15R-SiC (#160), +0.8% (11-20) biaxial strain / hybrid DFT (HSE06) / perpendicular strain ε_⊥ along the (11-20) normal: -0.248 %
rhombohedral Cd₄ZnSTe₄ (#160), -1.5% (11-20) biaxial strain / hybrid DFT (HSE06) / perpendicular strain ε_⊥ along the (11-20) normal: 1.362 %